HSE06 ΔSCF on r2SCAN+rVV10 geometries predicts that a surface Hf atom (bonded to 6 O, and to Si of the adsorbate; 1.3 Å below the adsorbate-free surface's top heavy atom) beside reacted Si2H6 (split into SiH3 (on O) and SiH3 (on Hf)) on bare (-111) surface of monoclinic HfO2 (coverage 0.76 per nm²) (remark: its lab check passed, but had no case like this; its calibration, in a metal, may not carry over; other products may be lower; less sure for a transition metal in a compound) has an E_B(Hf 4f7/2) (adsorbate-free surface E_vac = 0, calibrated to one experimental line) of 21.27 eV.